Calculated properties

Q: What does HSE06 hybrid DFT give for a C dangling bond (backed by three Si) with added OH near the interface of SiO2 on the polar faces of 4H-SiC (interface 2 (SiO₂ on the carbon face, (0001̄), of 4H-SiC), 0.9 Å into the 4H-SiC) (remark: one site in one model; shallow levels aren't counted; a lower structure may be missing)?
A: The thermodynamically stable charge state over the entire 4H-SiC band gap is 0.00 e.